Calculations on the reaction Zr(HCOO)* + 3 F* → Zr vacancy + ZrF3(HCOO)(g) at a top Zr atom (originally bonded to already come out onto the surface, 6.4 Å from its site, and has 6 F) on fluorinated (-111) surface of monoclinic ZrO2 with 18.0 F atoms per nm² (surface: rebuilt, cell area: 1.33 nm²) with RPBE//r²SCAN+rVV10 (remark: not checked against measurements; includes a rearrangement of the surface; the surface has many rebuilt forms, and lower ones may exist; the surface is metastable, as it has a lower form) yield a desorption energy of the etch product of 0.01 eV.
Calculations on the reaction AlH2* + F* → Al vacancy + AlH2F(g) at a top Al atom (originally bonded to 3 F and 3 O) on fluorinated α-Al2O3(0001), θ(F) = 10.2 nm⁻² (surface: rebuilt, cell area: 1.37 nm²) with ωB97M-V//r²SCAN+rVV10 (remark: not checked against measurements; a state may be metastable; the starting site has a lower form; the surface has many rebuilt forms, and lower ones may exist) yield a desorption energy of the etch product of 3.34 eV.
With rev-vdW-DF2//r²SCAN+rVV10, we obtain for the reaction Ga(C2H5)* + 2 F* → Ga vacancy + GaF2(C2H5)(g) at a top Ga atom (originally bonded to 3 F and 2 O) on surface-fluorinated β-Ga2O3(010), 11.6 F nm⁻² (surface unit cell of 1.37 nm²) (remark: not checked against measurements; the surface is metastable, as it has a lower form) a desorption energy of the etch product of 3.74 eV.
Calculations on the reaction HfBr2* + 2 F* → Hf vacancy + HfF2Br2(g) at a top Hf atom (originally bonded to 5 F and 1 O) on F-covered amorphous HfO2 (6.7 F atoms/nm²) (surface unit cell of 1.19 nm²) with r²SCAN+rVV10 (remark: not checked against measurements; a state may be metastable; one patch of a glass that a learned potential made; the surface is metastable, as it has a lower form) yield a desorption energy of the etch product of 4.24 eV.